Computed values

Calculations on Mo on In's site in bixbyite In2O3 (Ia-3) (charge +2, spin 1/2, on the In site with 6 O at a mean 2.19 Å, about C2 symmetry, nucleus: In with 6 O at 2.16 to 2.31 Å, 3.82 Å from the atom with the most spin, mean of 2 alike) with PBEsol on HSE06 geometries yield a ¹¹⁵In nuclear quadrupole coupling constant of 168 MHz and a spin-up minus spin-down electron count in the atom's Voronoi cell of 0.001 electrons.